Calculations on an O atom (neighbours Zn at 1.98 Å (which has 4 O), Zn at 2.00 Å (4 O), Zn at 2.06 Å (4 O), In at 2.17 Å (5 O); 2.73 Å from the defect) at an O vacancy (charge 0; the missing O was bonded to 3 In; nearest metals In at 1.8 Å, In at 1.9 Å, In at 2.7 Å, Zn at 3.0 Å and Zn at 3.3 Å) in amorphous In-Zn-O with In:Zn = 1:1 with HSE06 ΔSCF on r2SCAN geometries (remark: not checked against measurements; a learned potential made the glass) yield a ΔBE(O 1s) relative to the O mean in the defect-free film of 0.24 eV.
With LAK on r2SCAN geometries, we obtain for an In atom (bonded to 7 O; to 6 O without the defect; 3.34 Å from the defect) at an O vacancy holding two H (charge 0; as two H on metals; the missing O was bonded to 4 In; nearest metals In at 2.1 Å, In at 2.4 Å, In at 2.7 Å, In at 2.8 Å and In at 3.5 Å) in amorphous In2O3 (remark: such values missed their lab check, which had only other elements; a learned potential made the glass; includes a lasting rearrangement of the glass) a ¹¹⁵In quadrupolar coupling constant C_Q of -232 MHz.
With rev-vdW-DF2, we obtain for the step in which adsorbed CH$_2$C(O)CHC(CH$_2$)O and adsorbed O react to give adsorbed CH$_2$C(O)CHC(CH)O and adsorbed OH on Mo(321) (remark: this method missed its lab check) an activation barrier with respect to the separately adsorbed reactants of 1.27 eV.
Calculations on the reaction CH3F* → CH3* + F* on Al/Rh-terminated RhAl(110) with RPBE//rev-vdW-DF2 (remark: the reactant is unbound in this method, so this means little) yield an activation energy from the adsorbed reactant of 0.82 eV.
With hybrid DFT (HSE06), we obtain for a vacancy of Al next to a vacancy of O in θ-Al2O3 (C2/m) (charge +2, spin 3/2, on the Al site with 4 O at a mean 1.77 Å and the O site with 3 Al at a mean 1.83 Å, about Cs symmetry, nucleus: Al with 6 O at 1.85 to 1.93 Å, part of the defect, 3.52 Å from the atom with the most spin) (remark: the ground state is unsure) a quadrupole coupling constant C$_Q$(²⁷Al) of -6.75 MHz, an EFG asymmetry parameter η of 0.45, a spin density integrated over the atom's Voronoi cell of -0.020 electrons, an integrated s spin density inside the atomic PAW sphere of -0.007 electrons, a p-orbital spin population in the atom's PAW sphere of -0.011 electrons and an integrated d spin density inside the atomic PAW sphere of -0.003 electrons.
With r2SCAN+rVV10, we obtain for the reaction O-H* + Ru(acac)3 → O-Ru(acac)2* + Hacac (Ru(acac)3 = tris(acetylacetonato)ruthenium) on amorphous MoO3 with 4.1 OH per nm² (a model of molybdenum's native oxide) (1.46 nm² cell) (remark: this method missed its lab check on barriers; from a constrained structure, not a true saddle; one patch of a glass that a learned potential made) a transition-state level, with the zero of energy at the separated reactants of -0.76 eV.
Calculations on COS adsorbed on α-quartz SiO2(0001) with 9.7 geminal silanols per nm² (coverage 0.70 per nm², intact) with r2SCAN+rVV10 yield a shortest nonbonded O···Si distance between adsorbate O and surface Si of 3.34 Å, a maximum change in S–C bond length upon adsorption of -0.004 Å and a maximum change in C–O bond length upon adsorption of 0.002 Å.
With HSE06 on r2SCAN geometries, we obtain for a Ga atom (neighbours O at 1.83, 1.83 and 1.88 Å; nearest metal Ga at 2.64 Å; 4.57 Å from the defect) with the most spin in its sphere at an O vacancy holding one H (charge 0; as H on metal; the missing O was bonded to 1 In and 2 Ga; nearest metals Ga at 1.6 Å, In at 2.1 Å, Ga at 2.4 Å, In at 3.5 Å and Zn at 3.5 Å) in reduced-density amorphous InGaZnO$_4$ (ρ = 5.53 g cm⁻³) (remark: a learned potential made the glass; this form is never the stable one in HSE06) a local s spin magnetization inside the PAW sphere of 0.073 electrons, a p-orbital spin population in the atom's PAW sphere of 0.096 electrons and an on-site d spin population (PAW sphere) of 0.012 electrons.